A C atom (in C3H7Si; bonded to 3 H and C) of reacted Si(nPr)Cl3 (split into C3H7Si (on Mo) and 3 × Cl (on Mo)) on clean Mo(110) (θ = 0.89 nm⁻²) was studied in RPBE ΔSCF on r2SCAN+rVV10 geometries (remark: its lab check passed, but had no case like this; other products may be lower; the hole is probably overscreened in this small cell; a charge-transfer final state, so the main line may lie higher), where its core-level C 1s binding energy (from the Fermi level, calibrated to one measured line) equals 285.25 eV.